| compound | space group | case | functional | remark | result |
|---|---|---|---|---|---|
| α-Al2O3 | - | gallium–hydrogen defect pair (Ga(Al)–H(i)), total magnetic moment 0 μB for q = +1 and 1 μB for q = 0, metastable configuration at q = 0 | HSE06 hybrid DFT | one charge is never the lowest (negative U) | mass-weighted displacement ΔQ between the charge states (+1/0) 2.36 amu^½ Å; largest displacement of an atom between the charge states (+1/0) 0.51 Å |
| GaAs | - | nitrogen–hydrogen defect pair (N(As)–H(i)), total magnetic moment 1 μB for q = 0 and 0 μB for q = -1, metastable configuration at q = 0 | HISS | - | mass-weighted displacement ΔQ between the charge states (0/-1) 11.47 amu^½ Å; largest displacement of an atom between the charge states (0/-1) 1.18 Å |
| α-quartz SiO2 | No. 154 | phosphorus–phosphorus defect pair (P(Si)–P(Si)), total magnetic moment 1 μB for q = -1 and 0 μB for q = -2, metastable configuration at q = -2 | r2SCAN meta-GGA | one charge is never the lowest (negative U); it has rearranged away from the named sites | mass-weighted displacement ΔQ between the charge states (-1/-2) 8.72 amu^½ Å; largest displacement of an atom between the charge states (-1/-2) 0.93 Å |
| monoclinic HfO2 | No. 14 | strontium–vacancy defect pair (Sr(Hf)–V(O)), O site with Hf coordination number 3 and average bond distance 2.08 Å, supercell moment 0 μB for charge +2, 1 μB for charge +1, metastable atomic arrangement for charge +2 | r2SCAN meta-GGA | may be a broken-symmetry spin state; one charge is never the lowest (negative U); one charge would lose its carrier to a band | mass-weighted displacement ΔQ between the charge states (+2/+1) 3.20 amu^½ Å; largest displacement of an atom between the charge states (+2/+1) 0.27 Å |
| Ga on Si's site near the interface of amorphous SiO2 on amorphous InGaZnO4 (model 2) | - | z = 2.8 Å into a-SiO2 (z = 0 at interface 1), bonding neighbors: 4 O | HSE06 hybrid DFT | one site in one model; a metastable level; involves a charge at which the stack's own anions bond to each other; this method missed its lab check; includes rebonding | mass-weighted displacement ΔQ between the charge states (+1/0) 7.5 amu^½ Å |
| a P vacancy near the interface of HfO2 on In-terminated InP(001) | - | 8.0 Å into the InP from interface 1, the upper cation-terminated (001) face of InP against HfO2, at a site bonded to 4 In | HSE06 hybrid DFT | one site in one model; not converged with the cell's size; this method missed its lab check; includes rebonding | mass-weighted displacement ΔQ between the charge states (+1/-1) 17.0 amu^½ Å |
| rutile GeO2 | - | germanium-site yttrium, net spin moment: 2 μB for charge +1, 1 μB for charge 0 | DD-r2SCAN | - | mass-weighted displacement ΔQ between the charge states (+1/0) 2.65 amu^½ Å; largest displacement of an atom between the charge states (+1/0) 0.17 Å |
| O interstitial in the interfacial region of amorphous Al2O3 on the (-201) surface of β-Ga2O3 | - | at a depth of 3.1 Å in amorphous Al2O3 from interface 1, bonded to 2 Al + 1 O for q = +2 and to 3 Al for q = -2 | HSE06 hybrid DFT | one site in one model; a metastable level; its depth differs with its charge; this method missed its lab check; includes rebonding | mass-weighted displacement ΔQ between the charge states (0/-1) 11.7 amu^½ Å |
| β-Ga2O3 | C2/m | Ti on Ga's site next to a vacancy of O, on the Ga site with 6 O neighbours at a mean 2.00 Å and the O site with 3 Ga neighbours at a mean 1.87 Å, net spin 1 μB at charge +2 and 0 μB at charge +1, in a metastable form at charge +2 | HISS | one charge is never the lowest (negative U); the pair isn't bound at some charges | mass-weighted displacement ΔQ between the charge states (+2/+1) 3.70 amu^½ Å; largest displacement of an atom between the charge states (+2/+1) 0.27 Å |
| interstitial O near the interfaces of HfO2 on an interfacial SiO2 layer on Si(110) | - | 4.1 Å into the amorphous HfO2 from interface 3, the second interface of SiO2 with HfO2, bonded to 2 Hf + 1 O at charge 0, bonded to 3 Hf at charge -2 | HSE06 hybrid DFT | one site in one model; one charge is only metastable; the defect moves or rebonds away from this site; its depth differs with its charge; this method missed its lab check; includes rebonding | mass-weighted displacement ΔQ between the charge states (0/-2) 18.5 amu^½ Å |
| InP | - | phosphorus-on-indium antisite defect, total magnetic moment 1 μB for q = +1 and 0 μB for q = 0, metastable configuration at q = 0 | r2SCAN meta-GGA | - | mass-weighted displacement ΔQ between the charge states (+1/0) 2.32 amu^½ Å; largest displacement of an atom between the charge states (+1/0) 0.14 Å |
| Ge_Hf near the a-HfO2/a-SiO2 interface | - | z = 0.1 Å into a-HfO2 (z = 0 at interface 2), bonding neighbors: 7 O | HSE06 hybrid DFT | one site in one model; a metastable level; includes a wider rearrangement of the stack; involves a charge at which the stack's own anions bond to each other; not converged with the cell's size; this method missed its lab check; includes rebonding | mass-weighted displacement ΔQ between the charge states (+2/+1) 11.3 amu^½ Å |
| anatase (TiO2) | - | oxygen-site nitrogen, total magnetic moment 1 μB for q = +2 and 0 μB for q = +1, metastable configuration at q = +2 | DD-r2SCAN | one charge is never the lowest (negative U) | mass-weighted displacement ΔQ between the charge states (+2/+1) 2.84 amu^½ Å; largest displacement of an atom between the charge states (+2/+1) 0.25 Å |
| AlN | - | carbon–vacancy defect pair (C(N)–V(Al)), total magnetic moment 1 μB for q = +1 and 0 μB for q = 0, metastable configuration at q = +1 | r2SCAN meta-GGA | it has rearranged away from the named sites; one charge is never the lowest (negative U); the same atoms are lower as another defect | mass-weighted displacement ΔQ between the charge states (+1/0) 1.66 amu^½ Å; largest displacement of an atom between the charge states (+1/0) 0.17 Å |
| 4H-SiC | No. 186 | fluorine–vacancy defect pair (F(C)–V(C)), C_k–C_k site pair, M(q = +2) = 1 μ_B, M(q = +1) = 0 μ_B, with the q = +1 state metastable | DD-r2SCAN | - | mass-weighted displacement ΔQ between the charge states (+2/+1) 1.28 amu^½ Å; largest displacement of an atom between the charge states (+2/+1) 0.19 Å |
| Si | - | arsenic–silicon defect pair (As(Si)–Si(i)), net spin moment: 0 μB for charge +1, 1 μB for charge 0 | r2SCAN meta-GGA | it has rearranged away from the named sites | mass-weighted displacement ΔQ between the charge states (+1/0) 6.90 amu^½ Å; largest displacement of an atom between the charge states (+1/0) 0.66 Å |
| cubic diamond (C) | - | substitutional manganese dopant, net spin moment: 2 μB for charge +1, 1 μB for charge 0 | r2SCAN meta-GGA | - | mass-weighted displacement ΔQ between the charge states (+1/0) 0.20 amu^½ Å; largest displacement of an atom between the charge states (+1/0) 0.02 Å |
| β-Si3N4 | P63/m | Mg on Si's site next to Si on N's site, on the N site with 3 Si neighbours at a mean 1.73 Å, net spin 0 μB at charge +1 and 1 μB at charge 0 | DD-r2SCAN | - | mass-weighted displacement ΔQ between the charge states (+1/0) 2.16 amu^½ Å; largest displacement of an atom between the charge states (+1/0) 0.27 Å |
| cuprite (Cu2O) | - | oxygen-site chlorine, total magnetic moment 1 μB for q = 0 and 0 μB for q = -1, metastable configuration at q = 0 | HISS | it has rearranged away from the named sites; one charge is never the lowest (negative U) | mass-weighted displacement ΔQ between the charge states (0/-1) 9.75 amu^½ Å; largest displacement of an atom between the charge states (0/-1) 0.72 Å |
| AlAs | - | arsenic vacancy, net spin moment: 1 μB for charge +2, 0 μB for charge +1 | HISS | one charge is never the lowest (negative U) | mass-weighted displacement ΔQ between the charge states (+2/+1) 4.21 amu^½ Å; largest displacement of an atom between the charge states (+2/+1) 0.35 Å |
| nitrogen vacancy near the Si3N4/Si(111) interface | - | z = 5.4 Å into a-Si3N4 (z = 0 at interface 1), bonding neighbors: 3 Si | HSE06 hybrid DFT | one site in one model; one charge is only metastable; the defect moves or rebonds away from this site; this method missed its lab check; includes rebonding | mass-weighted displacement ΔQ between the charge states (0/-1) 11.3 amu^½ Å |
| interstitial H near the interface of amorphous Al2O3 on SnO(001) | - | 4.9 Å into the amorphous Al2O3 from interface 2, bonded to 1 O at charge +1, bonded to 2 Al at charge -1 | HSE06+D3(BJ) | one site in one model; one charge is only metastable; this method missed its lab check; includes rebonding | mass-weighted displacement ΔQ between the charge states (+1/0) 3.5 amu^½ Å |
| hexagonal La2O3 | No. 164 | lanthanum-site germanium, net spin moment: 1 μB for charge -2, 0 μB for charge -3 | r2SCAN meta-GGA | one charge is never the lowest (negative U); it has rearranged away from the named sites | mass-weighted displacement ΔQ between the charge states (-2/-3) 3.64 amu^½ Å; largest displacement of an atom between the charge states (-2/-3) 0.21 Å |
| ordered Hf0.5Zr0.5O2 | No. 7 | tungsten–hydrogen defect pair (W(Hf)–H(i)), total magnetic moment 1 μB for q = 0 and 2 μB for q = -1, metastable configuration at q = 0 | r2SCAN meta-GGA | - | mass-weighted displacement ΔQ between the charge states (0/-1) 2.19 amu^½ Å; largest displacement of an atom between the charge states (0/-1) 0.13 Å |